| formula | symmetry | case | method | remark | result |
|---|---|---|---|---|---|
| CuAlSeTe | Cc | - | r²SCAN | - | harmonic mean of the directional hole effective masses 0.356 m_0 |
| Hg2GeSe4 | I-4, #82 | neutral copper at an interstitial site (Cu(i)), 35-atom cell | SOGGA | - | calculated energy gap between occupied and unoccupied states 0.000 eV |
| Mg2Zn2S3Se | R3m, #160 | zinc-site gallium (Ga(Zn)) (next to 4 S), 1 in 8 | r²SCAN | - | a-axis length 3.979 Å; c-axis lattice parameter 38.80 Å; average nearest-neighbor distance at the 4-coordinate dopant site 2.469 Å; relative variation of the volume per atom 1.339 % |
| La5Ag3 (110) | P4/mmm, #123 | 13.3 Å film | MACE-MPA-0 (machine-learned potential) | - | surface energy γ 0.68 J/m² |
| Na6OTe2 (10-10) | P-3m1, #164 | 17.6 Å film | HSE | - | mean distance to the closest neighbouring atom 2.485 Å; distance between the top and bottom atomic planes of the slab 15.70 Å; shortest interatomic distance 2.221 Å |
| Mn5Si | P4/mmm | (110) surface, 5.8 Å film | GGA-PBEsol | doubtful | surface energy γ 2.77 J/m² |
| W3RhB3 | Cmcm, #63 | - | r²SCAN | - | a-axis length 3.194 Å; lattice parameter b 8.633 Å; c-axis lattice parameter 11.08 Å |
| Sr4Sn2SbP3 | Cm, #8 | - | GGA-PBEsol | - | ΔH_f -0.81 eV per atom |
| Sc3NiC4 | Immm | (100) surface, 6.8 Å film | GGA-PBEsol | - | workfunction 3.77 eV |
| Y2Nb2C3 | P-1, #2 | neutral carbon vacancy (V(C)) (next to 2 Nb), 35-atom cell | HSE | - | electronic density of states near the Fermi level (within about 0.4 eV) 0.401 states/eV per atom |
| LaYPdCu | F-43m, #216 | - | GGA-PBEsol | - | electronic density of states near the Fermi level (within about 0.2 eV) 0.828 states/eV per atom; G_VRH 22.40 GPa; Hill-averaged Young's modulus 61.32 GPa; elastic stiffness coefficient c11 110.1 GPa; elastic stiffness coefficient c12 61.71 GPa; elastic stiffness coefficient c44 21.28 GPa |
| CsRbZn2P2 | P-3m1 | Ba substituting for Cs, 1 in 4 | rev-vdW-DF2 | doubtful: it includes the strain energy of another functional's geometry | substitution energy -0.28 eV |